Computed values

When a surface Ni atom (bonded to 4 Si, and to N and Co of the adsorbate; level with the adsorbate-free surface's top heavy atom) beside intact adsorbed Co(CO)3(NO) on bare NiSi(010), in the setting Pnma, whose b is the shortest axis (coverage 0.89 per nm²) is calculated with r²SCAN ΔSCF on r²SCAN+rVV10 geometries (remark: its lab check passed, but had no case like this; the thin slab distorts; the surface is metastable, as it has a lower form; partly dissociated, with a bond stretched by over 18%; a bond of the surface opens), the Ni 2p3/2 binding energy shift relative to the substrate peak is -0.63 eV, the initial-state contribution to the Ni 2p3/2 core-level shift relative to the substrate peak is -0.53 eV and the final-state contribution to the Ni 2p3/2 core-level shift relative to the substrate peak is -0.10 eV.